Calculated properties

Compound; Method; Energy from the start [eV]
Si: the Si(001) surface with 2 P and 4 H added, structure 0bf344; PBEsol; -2.46
HfO2: the (−111) surface of monoclinic HfO2 with 1 Cl, 1 O and 3 H added, structure a505e9; PBEsol; 0.17